DFT results

Within DFT (PBEsol), Ru8W [I4/mmm, #139] (remark: without LO-TO splitting) is found to have a highest optical phonon frequency at Γ of 232 1/cm. Co3FePt [P21/m, #11] was studied in DFT (PBEsol) (remark: without LO-TO splitting), where its highest optical phonon frequency at Γ equals 271 1/cm.